[r²SCAN+rVV10] Ba-substituted polar orthorhombic HfO2 with Ba on 3.12% of cation sites and 1.56% of the O sites vacant to compensate it, (111) film at +2% biaxial strain, one quasi-random Hf31BaO63 cell: Ba effective coordination number = 7.0, average bond distance of Ba to its bonded neighbors = 2.605 angstrom, Hf effective coordination number = 6.5, average bond distance of Hf to its bonded neighbors = 2.137 angstrom, O effective coordination number = 3.3, average bond distance of O to its bonded neighbors = 2.137 angstrom